DFT results

We ran r²SCAN on Mn2MoN [R-3m, rhombohedral] (remark: not the ground state) and found that its electronic density of states near the Fermi level (within about 0.2 eV) is 0.616 states/eV per atom, its mean carrier speed at the Fermi energy is 3.434 10⁵ m/s, its spin polarization near the Fermi level is -5.85 % and its maximum atom-resolved spin moment is 2.521 μB.